[r2SCAN+rVV10] Pm-3m LaAlO₃ (110) covered by F-43m GaP (110), lattice match 2: separation work = 0.692 J/m^2, minimum distance across the interface d_min = 1.70 angstrom, potential step due to the interface dipole = 1.49 eV
[r2SCAN+rVV10] Pnma Ca2Ge(100) on P63/mmc MoSe2(0001): separation work = 0.682 J/m^2, minimum distance across the interface d_min = 2.89 angstrom, potential step due to the interface dipole = -1.80 eV
[r2SCAN+rVV10] Cmcm Pd3Te2(110) on P-3m1 La2O3(0001) (remark: this method failed a lab check: work of separation): separation work = 0.830 J/m^2
[r2SCAN+rVV10] Fm-3m K₂Pt (110) covered by Cmcm YSi (001) (remark: this method failed a lab check: work of separation): separation work = 1.31 J/m^2